First-principles data

crystal	symmetry	case	method	result
AlGa₃P₂Sb₂	R3m	+2.4% [112̄0] uniaxial strain	vdW-DF2	energy relative to the unstrained cell 3.325 meV/atom; uniaxial stress, positive in tension 1.643 GPa
MgCs₂H₄	I4/mmm	under biaxial strain of -1.2% in the (100) plane	DFT-r2SCAN	energy relative to the unstrained cell 0.639 meV/atom; mean in-plane stress, positive in tension -0.451 GPa